First-principles data

DFT (PBEsol) predicts that monoclinic HfGeO4 (Pc) has an average distance from the Ge site to its 7 nearest neighbors of 2.091 Å.

DFT-LDA predicts that ZrGeO4 (P21) has an average distance from the Ge site to its 7 nearest neighbors of 2.082 Å.